## (210) tetragonal Mo1 Te4 Ti4 surface (I4/m)
DFT (PBEsol) results
work function: 3.63 eV

## (116) tetragonal Gd1 Pd2 Si2 surface (I4/mmm)
r2SCAN meta-GGA results
work function: 3.99 eV

## AuZnAl (Fddd), (101) surface
r2SCAN meta-GGA results
work function: 4.17 eV

## (110) cubic Hg1 O1 Sr3 surface (Pm-3m)
r2SCAN+rVV10 results
work function: 2.60 eV

## (110) cubic C1 In1 Tb3 surface (Pm-3m)
r2SCAN meta-GGA results
work function: 2.30 eV

## (211) L21 ThAu2In surface
r2SCAN+rVV10 results
work function: 3.80 eV

## (105) tetragonal Ac4 Pb1 Te3 surface (I4/mmm)
r2SCAN+rVV10 results
work function: 2.72 eV

## (10-11) hexagonal Bi1 Pd1 surface (P63/mmc)
r2SCAN meta-GGA results
work function: 4.40 eV

## Cu3Au4 (I4/mmm), (001) surface
r2SCAN meta-GGA results
work function: 4.90 eV

## Ta7Nb (I4/mmm), (100) surface
r2SCAN meta-GGA results
work function: 4.81 eV

## (001) tetragonal Ba3 O6 Ti2 surface (I4/mmm)
r2SCAN meta-GGA results
work function: 1.98 eV

## (114) tetragonal Cd1 Pt2 surface (I41/amd)
RPBE results
work function: 4.60 eV

## (10-12) hexagonal In1 N1 V2 surface (P63/mmc)
r2SCAN meta-GGA results
work function: 3.96 eV

## (010) orthorhombic Mg7 O2 Sn3 surface (Cmmm)
r2SCAN meta-GGA results
work function: 4.41 eV

## B2 ScZn (Pm-3m), (211) surface
r2SCAN+rVV10 results
work function: 3.62 eV

## (041) orthorhombic In1 Ni2 Y2 surface (Cmmm), ISPIN = 1
r2SCAN meta-GGA results
work function: 3.56 eV